First-principles data

Formula; System; Method; Remark; Result
α-cristobalite SiO2(101) with 4.9 single silanols per nm²; "surface O atom (bonded to Si, and to Mo of the adsorbate; 0.5 Å below the adsorbate-free surface's top heavy atom) beside the adsorbed product of the step O-Mo(NtBu)2(NMe2)* + NH3 → O-Mo(NtBu)2(NH2)* + HNMe2 (earlier: Mo(NtBu)2(NMe2)2 binds at O-H and loses NMe2 as HNMe2), coverage 0.61 per nm²"; r²SCAN ΔSCF on r²SCAN+rVV10 geometries; "its lab check passed, but had no case like this; the product may have lower forms"; "core-level O 1s binding energy (from the vacuum level of the adsorbate-free surface, calibrated to one measured line) 536.73 eV; core-level O 1s binding-energy shift (relative to the substrate's own line) -1.25 eV; initial-state part of the O 1s shift (relative to the substrate's own line) -0.28 eV; final-state (screening) part of the O 1s shift (relative to the substrate's own line) -0.97 eV"
CH2NH2 on CsCl-type RuSi(110) terminated by both Ru and Si; -; rev-vdW-DF2; this method missed its lab check; formation energy (against CH4(g), NH3(g) and H2(g)) 0.63 eV